Computed values

Al4Ge2IrY2 in I4/mmm; DFT (r2SCAN); phonon energy at which the cumulative resistivity at 77 K reaches 50% of its total: 16 meV
rosiaite-type CaO6Sb2, p-type transport; HSE06 + spin-orbit coupling (remark: The holes are so heavy that they may hop rather than move in bands, which the calculation assumes); Seebeck coefficient S at T = 300 K and doping concentration 1e+18 cm⁻³: 761 μV K⁻¹; Seebeck coefficient S at T = 300 K and doping concentration 1e+19 cm⁻³: 563 μV K⁻¹; Seebeck coefficient S at T = 300 K and doping concentration 1e+20 cm⁻³: 367 μV K⁻¹; Seebeck coefficient S at T = 300 K and doping concentration 1e+21 cm⁻³: 190 μV K⁻¹
Ga2S3 in Cm, holes; HSE06 + spin-orbit coupling; highest power factor normalised by the relaxation time at 300 K: 15 ×10¹⁰ W/(m K² s); highest power factor normalised by the relaxation time at 600 K: 29 ×10¹⁰ W/(m K² s); highest power factor normalised by the relaxation time at 900 K: 41 ×10¹⁰ W/(m K² s)
As2Ba2Zn in Ibam, conduction-band electrons; r2SCAN + spin-orbit coupling (remark: The undoped crystal's own electrons and holes change the coefficient by 10 μV/K or more up to 10¹⁹ per cm³ at 900 K, and the second set's often at heavier doping and lower temperature too. Those values hang on the gap, and on giving electrons and holes the same relaxation time. r2SCAN usually makes a gap too narrow. HSE06 gives these bands a gap of 1.11 eV); Seebeck coefficient S at T = 900 K and doping concentration 1e+18 cm⁻³: -277 μV K⁻¹; Seebeck coefficient S at T = 900 K and doping concentration 1e+19 cm⁻³: -456 μV K⁻¹; Seebeck coefficient S at T = 900 K and doping concentration 1e+20 cm⁻³: -284 μV K⁻¹; Seebeck coefficient S at T = 900 K and doping concentration 1e+21 cm⁻³: -144 μV K⁻¹